At the rev-vdW-DF2 level, CoCl2(ads) on (Al,Co)-terminated CoAl(110) with CH3(ads) already present at 6.6 nm⁻² (supercell area of 0.91 nm²) (remark: the layer rearranges into a higher form than its reference, and a lower one may exist) shows a shortest Co(adsorbate)–Co(surface) bond length of 2.23 Å, a shortest adsorbate-to-substrate Co–Al bond distance of 2.41 Å, a shortest adsorbate-to-substrate Cl–Co bond distance of 2.33 Å and a d_max(Co-Cl) within the adsorbate of 2.25 Å.